DFT results

Cd1 Ga4 O8 Zn1 (space group F-43m) was studied in PBEsol, where its shear modulus (Hill average) equals 64.44 GPa, its Young's modulus (Hill average) equals 172.5 GPa, its elastic constant C11 equals 229.8 GPa, its elastic constant C12 equals 152.2 GPa and its elastic constant C44 equals 90.51 GPa.

Eu1 S1 Se1 Tl1 (space group R3m) was studied in MACE-MPA-0 (machine-learned potential), where its shear modulus (Hill average) equals 13.51 GPa, its Young's modulus (Hill average) equals 35.29 GPa, its elastic constant C11 equals 56.55 GPa, its elastic constant C12 equals 22.56 GPa, its elastic constant C13 equals 23.68 GPa and its elastic constant C33 equals 31.76 GPa.

Mg1 O2 Zn1 (space group P3m1) was studied in PBE, where its shear modulus (Hill average) equals 44.48 GPa, its Young's modulus (Hill average) equals 118.9 GPa and its energy relative to the Pmn21 structure equals 0.26 meV/atom.

Ir2NiRhAl8 (space group C222) was studied in MACE-MPA-0 (machine-learned potential), where its shear modulus (Hill average) equals 60.01 GPa, its Young's modulus (Hill average) equals 140.5 GPa, its Poisson's ratio (Hill average) equals 0.171, its longitudinal speed of sound in a polycrystal equals 4.777 km/s, its transverse speed of sound in a polycrystal equals 3.010 km/s and its elastic Debye temperature equals 392.1 K.

Co3 Cu3 Sn2 (space group Amm2) was studied in SevenNet-l3i5 (machine-learned potential), where its shear modulus (Hill average) equals 30.90 GPa, its Young's modulus (Hill average) equals 86.01 GPa, its Poisson's ratio (Hill average) equals 0.392, its longitudinal speed of sound in a polycrystal equals 4.332 km/s, its transverse speed of sound in a polycrystal equals 1.827 km/s and its elastic Debye temperature equals 257.9 K.

rock-salt GeSe (space group Fm-3m) was studied in PBEsol, where its shear modulus (Hill average) equals 49.83 GPa, its Young's modulus (Hill average) equals 119.6 GPa, its elastic constant C11 equals 188.2 GPa, its elastic constant C12 equals 5.52 GPa, its elastic constant C44 equals 32.41 GPa and its Poisson's ratio (Hill average) equals 0.200.

Within PBE, NiAs-type beryllium telluride (space group P63/mmc) (remark: doubtful) is found to have a shear modulus (Hill average) of 47.52 GPa and a Young's modulus (Hill average) of 122.8 GPa.

Al1 Fe1 La2 O6 (space group C2/m) was studied in MACE-MPA-0 (machine-learned potential), where its shear modulus (Hill average) equals 68.90 GPa, its Young's modulus (Hill average) equals 181.0 GPa, its Poisson's ratio (Hill average) equals 0.314, its longitudinal speed of sound in a polycrystal equals 6.303 km/s, its transverse speed of sound in a polycrystal equals 3.284 km/s and its elastic Debye temperature equals 479.6 K.

RuCu2Al6 (space group Cmmm) was studied in PET-MAD-S 1.6 (machine-learned potential), where its shear modulus (Hill average) equals 37.14 GPa, its Young's modulus (Hill average) equals 99.54 GPa, its highest zone-centre vibration of the computed cell equals 333.5 cm⁻¹ and its energy relative to the I4/mmm order equals 12.07 meV/atom.

PdAuIn8 (space group C222) was studied in PET-OMAD-S (machine-learned potential), where its shear modulus (Hill average) equals 6.63 GPa, its Young's modulus (Hill average) equals 19.15 GPa, its Poisson's ratio (Hill average) equals 0.444, its longitudinal speed of sound in a polycrystal equals 2.769 km/s, its transverse speed of sound in a polycrystal equals 0.877 km/s and its elastic Debye temperature equals 103.8 K.

Within SevenNet-l3i5 (machine-learned potential), Rb2Hf2O5 (space group P4/mmm) is found to have a shear modulus (Hill average) of 42.80 GPa, a Young's modulus (Hill average) of 110.8 GPa, an elastic constant C11 of 169.7 GPa, an elastic constant C12 of 125.2 GPa, an elastic constant C13 of 42.61 GPa and an elastic constant C33 of 109.9 GPa.

Au4 In1 Sn1 (space group C2) was studied in PET-MAD-S 1.6 (machine-learned potential) (remark: doubtful), where its shear modulus (Hill average) equals 9.17 GPa, its Young's modulus (Hill average) equals 26.57 GPa, its Poisson's ratio (Hill average) equals 0.449, its longitudinal speed of sound in a polycrystal equals 2.708 km/s, its transverse speed of sound in a polycrystal equals 0.825 km/s and its elastic Debye temperature equals 101.5 K.

Within PET-OMAD-S (machine-learned potential), Pt1 Si3 W2 (space group Cm) is found to have a shear modulus (Hill average) of 72.61 GPa, a Young's modulus (Hill average) of 196.7 GPa, a Poisson's ratio (Hill average) of 0.354, a longitudinal speed of sound in a polycrystal of 5.018 km/s, a transverse speed of sound in a polycrystal of 2.384 km/s and an elastic Debye temperature of 331.1 K.

Within PET-OMat-S (machine-learned potential), Cs1 P2 Ti2 (space group I4/mmm) is found to have a shear modulus (Hill average) of 15.13 GPa, a Young's modulus (Hill average) of 38.98 GPa, an elastic constant C11 of 65.82 GPa, an elastic constant C12 of 39.29 GPa, an elastic constant C13 of 8.47 GPa and an elastic constant C33 of 46.58 GPa.

Cs2 H6 In1 Sc1 (space group Fm-3m) was studied in MACE-MPA-0 (machine-learned potential), where its shear modulus (Hill average) equals 19.34 GPa, its Young's modulus (Hill average) equals 46.60 GPa, its elastic constant C11 equals 59.88 GPa, its elastic constant C12 equals 9.51 GPa, its elastic constant C44 equals 16.19 GPa and its Poisson's ratio (Hill average) equals 0.205.

Within PET-OMAD-S (machine-learned potential), Hf4Si3Ge (space group P2/m) is found to have a shear modulus (Hill average) of 52.05 GPa and a Young's modulus (Hill average) of 137.5 GPa.

Within MACE-MPA-0 (machine-learned potential), Co1 O4 Ti2 (space group Fd-3m) is found to have a shear modulus (Hill average) of 46.77 GPa, a Young's modulus (Hill average) of 128.0 GPa, an elastic constant C11 of 224.6 GPa, an elastic constant C12 of 131.4 GPa, an elastic constant C44 of 46.91 GPa and a Poisson's ratio (Hill average) of 0.369.

Within PBE, cesium sodium yttrium fluoride (Cs2NaYF6) (space group Fm-3m) (same cell size and shape as Cs2NaBiF6) is found to have a shear modulus (Hill average) of 13.11 GPa, a Young's modulus (Hill average) of 33.22 GPa, an elastic constant C11 of 35.46 GPa, an elastic constant C12 of 17.85 GPa and an elastic constant C44 of 17.13 GPa.

Within SevenNet-l3i5+D3(BJ) (machine-learned potential), Cd7 Hg1 S6 Se2 (space group Cm) is found to have a shear modulus (Hill average) of 12.25 GPa and a Young's modulus (Hill average) of 34.23 GPa.

Within LDA, Hg1 Mg1 Se2 (space group P-4m2) (same cell size and shape as CdHgSe2) is found to have a shear modulus (Hill average) of 14.01 GPa, a Young's modulus (Hill average) of 38.32 GPa, an elastic constant C11 of 73.99 GPa, an elastic constant C12 of 30.66 GPa and an elastic constant C13 of 41.73 GPa.

Within MACE-MPA-0 (machine-learned potential), La1 O6 Ru1 Sr2 (space group R-3) is found to have a shear modulus (Hill average) of 35.24 GPa, a Young's modulus (Hill average) of 95.93 GPa, an elastic constant C11 of 197.9 GPa, an elastic constant C12 of 97.97 GPa, an elastic constant C13 of 73.98 GPa and an elastic constant C33 of 160.0 GPa.

Within SCC-DFTB (tight binding), Si (space group Ia-3) is found to have a shear modulus (Hill average) of 58.30 GPa, a Young's modulus (Hill average) of 146.6 GPa, an energy relative to the Cmcm structure of 73.59 meV/atom, a Poisson's ratio (Hill average) of 0.257, a Vickers hardness (empirical estimate) of 8.803 GPa and a longitudinal speed of sound in a polycrystal of 8.414 km/s. When Si (Fd-3m) is measured, the shear modulus is 66.2 GPa, the microindentation hardness is 1150 kgf/mm² and the longitudinal speed of sound is 9 km/s (anisotropic). When Si (phase not stated) is measured, the Young's modulus is 160 GPa (polycrystal, microscale structure) and the Poisson's ratio is 0.22 (single crystal, listed for {111} silicon).

Within PBEsol+D3, wurtzite MgTe (space group P63mc) is found to have a shear modulus (Hill average) of 10.28 GPa, a Young's modulus (Hill average) of 28.35 GPa, an elastic constant C11 of 55.03 GPa, an elastic constant C12 of 34.64 GPa and an elastic constant C13 of 29.36 GPa.

Ga3 N4 Y1 (space group P-43m) was studied in PBEsol, where its shear modulus (Hill average) equals 55.88 GPa, its Young's modulus (Hill average) equals 150.0 GPa, its elastic constant C11 equals 209.3 GPa, its elastic constant C12 equals 132.7 GPa and its elastic constant C44 equals 71.95 GPa.